HSE06 run on hexagonal InAl2C(10-10) slab (#194), 5.4 Å thin film finished: work function = 4.2 eV
r²SCAN+rVV10 run on NiAu (P4/nmm), (001) surface, 6.9 Å film finished: work function = 5.0 eV
r²SCAN+D3(BJ)-ATM+SOC run on cubic CuAlGe(110) slab (#216), 6.1 Å thin film finished: work function = 4.7 eV
r2SCAN run on hexagonal TiRuP(10-10) slab (#189), 10.7 Å thin film finished: work function = 3.9 eV
SOGGA run on tetragonal Sc5Sb4S(110) slab (#139), 11.4 Å thin film finished: work function = 4.1 eV
LDA run on hexagonal Y3Pt2AgIn3(10-10) slab (#189), 6.7 Å thin film finished: work function = 3.6 eV
LDA run on tetragonal CaNiPN(100) slab (#129), 5.4 Å thin film finished: work function = 3.4 eV
LDA run on Rh2CoAl (Fm-3m), (110) surface, 8.3 Å film finished: work function = 5.2 eV
HSE06 run on Ni2Ga2Al, (11-20) thin film, with a thickness of about 8 Å, orientation given in the ordered crystal's own axes finished: work function = 4.8 eV
r2SCAN run on orthorhombic Pt2B(010) slab (#70), 6.4 Å thin film finished: work function = 5.4 eV
PBEsol run on tetragonal IrCoGa2(110) slab (#123), 6.3 Å thin film finished: work function = 5.0 eV
LDA run on orthorhombic AgCu(001) slab (#65), 4.1 Å thin film finished: work function = 4.5 eV
HSE06 run on tetragonal TaPd2Zn(110) slab (#123), 8.0 Å thin film finished: work function = 4.4 eV
LDA run on rhombohedral Nb2CSe2 (#166), nanosheet, 3L (remark: doubtful: the differences between the cells may be largely numerical noise or rounding) finished: work function = 5.3 eV
r2SCAN run on hexagonal Mn2Co2SiGe(11-20) slab (#187), 7.9 Å thin film (remark: doubtful) finished: work function = 4.7 eV
HSE06 run on MoRuGe (P-6m2), (11-20) surface, 4.2 Å film finished: work function = 4.5 eV
r²SCAN+SOC run on orthorhombic Sc6PtCu5(010) slab (#65), 6.8 Å thin film finished: work function = 3.5 eV
LDA run on monoclinic V9Ir(100) slab (#12), 12.0 Å thin film finished: work function = 3.5 eV
LDA run on rhombohedral Au3SnBi3(10-11) slab (#148), 13.6 Å thin film finished: work function = 4.3 eV
r²SCAN+rVV10 run on hexagonal Y3NiGa3Si2(10-10) slab (#189), 11.8 Å thin film finished: work function = 3.2 eV
HSE06 run on Pd3Cu (P63/mmc), (10-10) surface, 9.3 Å film finished: work function = 5.1 eV
PBEsol run on tetragonal NiAl2(100) slab (#139), 6.0 Å thin film finished: work function = 4.5 eV
PBEsol run on rhombohedral Ca2LaN2(11-20) slab (#166), 7.4 Å thin film (remark: doubtful) finished: work function = 2.1 eV
WC run on calcium (Ca), (0001) thin film, ≈13 Å thick, Ca → La substitution at the outermost Ca sites finished: work function = 3.0 eV
LDA run on molybdenum disilicide (MoSi2), (001) thin film, ≈8 Å thick, Si → As substitution at the outermost Si sites finished: work function = 5.0 eV
r2SCAN run on cubic manganese diantimonide (MnSb2) (#205), (111) face, 3.7 Å thin film finished: work function = 4.5 eV
MS-B86bl run on tetragonal Mg4AlSn(101) slab (#123), 7.7 Å thin film finished: work function = 3.4 eV
HSE06 run on tetragonal Mo5Ir4Ni(110) slab (#123), 7.7 Å thin film finished: work function = 4.6 eV
HSE06 run on ZrPd2Si2 (Cmc21), (010) surface, 22.4 Å film finished: work function = 4.3 eV
rev-vdW-DF2 run on orthorhombic LaPtGa2Al(100) slab (#44), 17.0 Å thin film finished: work function = 4.1 eV
PBEsol run on RhPtCu4 (P4/mmm), (101) surface, 10.5 Å film finished: work function = 4.9 eV
PBEsol run on orthorhombic MgZn6Ga2(010) slab (#71), 11.1 Å thin film finished: work function = 4.3 eV